Crystal, Symmetry, Functional, Formation energy [eV per atom]
Cd2BeTe3, Cc, r²SCAN+rVV10, -0.5
K3Nb3O6(BO3)2, Pmc2_1, r²SCAN, -2.7
Zr36Cd15In3N19, P3m1, r²SCAN, -1.1
Sr3Fe2MoO9, C2/m, r²SCAN+U, -2.5
Sr3GaN3, P6_3/m, r²SCAN+rVV10, -0.9
Se48S7, C2, HSE, 0.0
ZnInAlO4, P2/m, r²SCAN+rVV10, -2.3
SnH6C2P2O6, P31c, r²SCAN+rVV10, -1.3